{"compound": "AlCdSbSe", "space_group": "R3m", "method": "mBEEF", "hole mass (harmonic mean over directions) [m_e]": 0.229}
{"compound": "Ga2ZnS2Te2", "space_group": "P1", "method": "PBEsol", "hole mass (harmonic mean over directions) [m_e]": 0.289, "shear modulus (Hill average) [GPa]": 24.10, "Young's modulus (Hill average) [GPa]": 60.36, "Poisson's ratio (Hill average)": 0.253, "longitudinal speed of sound in a polycrystal [km/s]": 3.829, "transverse speed of sound in a polycrystal [km/s]": 2.203}
{"compound": "Zn2CdMgTe4", "space_group": "R3m", "method": "LDA", "hole mass (harmonic mean over directions) [m_e]": 0.222}
{"compound": "Ti2Cs2Te3Se", "space_group": "P1", "method": "PBEsol", "remark": "doubtful: the gap is so narrow that the bands may be inverted", "hole mass (harmonic mean over directions) [m_e]": 2.894}
{"compound": "CaSrSb", "space_group": "I4/mmm", "method": "r2SCAN+D3(BJ)+SOC", "hole mass (harmonic mean over directions) [m_e]": 1.492}
{"compound": "HgAu2SiSTe2Se", "space_group": "Cm", "method": "r²SCAN", "hole mass (harmonic mean over directions) [m_e]": 0.343}
{"compound": "AlScY2O6", "space_group": "P21/c", "method": "PBEsol", "hole mass (harmonic mean over directions) [m_e]": 1.038, "shear modulus (Hill average) [GPa]": 100.4, "Young's modulus (Hill average) [GPa]": 256.4, "Poisson's ratio (Hill average)": 0.277, "longitudinal speed of sound in a polycrystal [km/s]": 7.931}
{"compound": "AlB2P2As", "space_group": "I-4m2", "method": "PBEsol+D3(BJ)", "hole mass (harmonic mean over directions) [m_e]": 0.281}
{"compound": "Ag2Cs3Cl3IBr", "space_group": "I-4m2", "method": "PBEsol", "hole mass (harmonic mean over directions) [m_e]": 0.693}
{"compound": "Ge4SSe3", "space_group": "Cmc21", "method": "rev-vdW-DF2", "hole mass (harmonic mean over directions) [m_e]": 0.439}
{"compound": "K2RbTlCd2Si2S8", "space_group": "P222", "method": "mBJ", "hole mass (harmonic mean over directions) [m_e]": 2.173}
{"compound": "CoCuS2", "space_group": "R-3m", "method": "r²SCAN", "hole mass (harmonic mean over directions) [m_e]": 0.924}
{"compound": "Pd3Fr2Te4", "space_group": "Fmmm", "method": "HSE06", "remark": "doubtful", "hole mass (harmonic mean over directions) [m_e]": 0.654}
{"compound": "MgGaAlSe2STe", "space_group": "P1", "method": "mBJ", "hole mass (harmonic mean over directions) [m_e]": 1.206}
{"compound": "Cd3Zn2S3Te2", "space_group": "Cm", "method": "vdW-DF2", "remark": "doubtful", "hole mass (harmonic mean over directions) [m_e]": 0.164}
{"compound": "NaPSe3", "space_group": "C2/m", "method": "TASK", "hole mass (harmonic mean over directions) [m_e]": 0.855}
{"compound": "CdBr2", "space_group": "R-3m", "method": "r2SCAN+D3(BJ)", "remark": "doubtful", "hole mass (harmonic mean over directions) [m_e]": 1.261}
{"compound": "Sn2PtS6", "space_group": "C2/m", "method": "HSE06+D3", "remark": "doubtful", "hole mass (harmonic mean over directions) [m_e]": 1.102}
{"compound": "Y3GaS6", "space_group": "Cmc21", "method": "r²SCAN", "remark": "doubtful", "hole mass (harmonic mean over directions) [m_e]": 0.628}
{"compound": "Rb2KCu3As2", "space_group": "R-3m", "method": "r²SCAN", "hole mass (harmonic mean over directions) [m_e]": 1.089, "shear modulus (Hill average) [GPa]": 7.78, "Young's modulus (Hill average) [GPa]": 21.11, "elastic constant C11 [GPa]": 38.56, "elastic constant C12 [GPa]": 12.66, "elastic constant C13 [GPa]": 18.46}
{"compound": "CaSrNF", "space_group": "R3m", "method": "r2SCAN+SOC", "remark": "doubtful", "hole mass (harmonic mean over directions) [m_e]": 3.085}
{"compound": "GaInS2", "space_group": "P63mc", "system": "sheet, layer number N = 1", "method": "rev-vdW-DF2", "hole mass (harmonic mean over directions) [m_e]": 3.349}
{"compound": "Zn2OS", "space_group": "I-42d", "method": "PBEsol", "hole mass (harmonic mean over directions) [m_e]": 0.423, "shear modulus (Hill average) [GPa]": 36.78, "Young's modulus (Hill average) [GPa]": 98.95, "elastic constant C11 [GPa]": 131.7, "elastic constant C12 [GPa]": 91.67}
{"compound": "BaSeS", "space_group": "Cmcm", "method": "GLLB-SC", "hole mass (harmonic mean over directions) [m_e]": 0.763}